a vacuum-separated HfO₂ (100) slab containing 2 cation planes and constructed from the non-centrosymmetric orthorhombic structure (space group Pca2_1) (top and bottom surfaces each with 2 adsorbed H₂O per 25 Å² cell, polar direction c) was studied in r2SCAN on r2SCAN+rVV10 geometries (remark: the same calculation in r2SCAN+rVV10 missed its lab check), where its surface energy per unit area (mean of both faces, relative to the crystal and free H2O at 0 K) equals -0.10 J/m2.
a vacuum-separated Hf₀.₅Zr₀.₅O₂ (010) slab containing 6 cation planes and constructed from the non-centrosymmetric orthorhombic structure (space group Pca2_1) (polarization along the c axis, alternating Hf/Zr layers, coverage of 1 HCl per 27 Å² on each surface) was studied in LDA on r2SCAN+rVV10 geometries (remark: not checked against measurements), where its surface energy per unit area (mean of both faces, relative to the crystal and free HCl at 0 K) equals 0.61 J/m2, its ΔE vs. bulk m-phase (P21/c) and free HCl at 0 K equals 212.1 meV per cation, its polymorph energy of the bulk from which the slab was cut, measured from the monoclinic (P21/c) bulk equals 43.3 meV per cation and its binding energy per adsorbed HCl relative to the pristine film (negative for favorable binding) equals -2.343 eV.
Within PBEsol on r2SCAN+rVV10 geometries, an isolated slab with 5 metal-atom layers built from bulk P21/c ZrO₂ in the (1̄11) orientation (with 3 adsorbed NH₃ per face in a 44 Å² surface unit cell) (remark: not checked against measurements) is found to have a surface energy per unit area (mean of both faces, relative to the crystal and free NH3 at 0 K) of 0.17 J/m2, a ΔE vs. bulk m-phase (P21/c) and free NH₃ at 0 K of 48.0 meV per cation and a binding energy per adsorbed NH₃ relative to the pristine film (negative for favorable binding) of -0.839 eV.